Calculated properties

crystal  case  functional  remark  result
amorphous indium-zinc oxide (2:1 In:Zn)  In atom (neighbours O at 1.99, 2.07 and 2.10 Å; nearest metal In at 2.99 Å; 2.8 Å from the defect) at an O vacancy holding one H (charge 0; as H on metal; the missing O was bonded to 3 In; nearest metals In at 2.1 Å, In at 2.2 Å, In at 2.8 Å, In at 2.9 Å and In at 3.5 Å)  r²SCAN  a learned potential made the glass; the structure isn't a minimum in HSE06; this form is never the stable one in HSE06  net s spin on the atom (in its PAW sphere) 0.054 electrons; net p spin on the atom (in its PAW sphere) 0.054 electrons; net d spin on the atom (in its PAW sphere) 0.010 electrons
NH$_{2}$/NH-terminated β-Si$_{3}$N$_{4}$(0001) (6.0 NH$_{2}$ nm⁻², 6.0 NH nm⁻²)  band of the N-C stretch of CH3 bonded to N (mixed with the C-C stretch of CH3 bonded to C; the lower in wavenumber of 2 such; one mode per cell) at the reacting site before the step N-Hf(NH2)(NEtMe)2* + NH3 → N-Hf(NH2)2(NEtMe)* + HNEtMe (earlier: Hf(NEtMe)4 binds at N-H and loses NEtMe as HNEtMe, then NH3 replaces the grafted group's NEtMe with NH2, releasing HNEtMe), 1.5 nm² per periodic cell  r2SCAN+rVV10  not checked against measurements  infrared intensity (per cell, field normal to the surface) 2.5 km/mol
clean (100) facet of MgO  ordered monolayer of the amine C12H27N (R-NH2 → RNH2*, R = dodecyl), 2-molecule cell, 3.25 molecules/nm²  r2SCAN+rVV10 on rev-vdW-DF2 geometries  not checked against measurements  reaction energy per molecule (from the uncoated surface and the gas, negative if favourable) -1.63 eV
H_i in a-In-Sn-Zn-O (In:Sn:Zn = 3:1:2)  averaged over sites  HSE06  a learned potential made the glass; not checked against measurements; in r2SCAN it would probably ionise first at some sites; a larger cell would probably lower r2SCAN's barrier at some sites  lowest single-hop barrier (charge -1, H moves among the metals) 0.82 eV